DFT results

When rhombohedral NaLiTiMoO6 (space group #146) is calculated with PBEsol, the m_e* is 1.38 m0. When monoclinic Na2AlInSi4O12 (space group #5) is calculated with r2SCAN, the m_e* is 0.45 m0.